Calculated properties

W4S3Se5 [P3m1], P3m1 chemical order, 10% hetero-pairs / RPBE (remark: doubtful: it includes the strain energy of another functional's geometry) / energy relative to the P3m1 order with 30% unlike pairs 2.543 meV/atom